DFT results

2nd intermediate in Si-Ge cleavage with OH⁻(aq) as the etching species and the Si(OH)$_{2}$F-GeH$_{3}$ cluster standing in for SiGe, 3 further explicit waters, etchant at 1 mol/L, associative path; at this point: with the bond broken and a new group on the center; B3LYP-D4/C-PCM; r(Si–Ge_leaving) 4.214 Å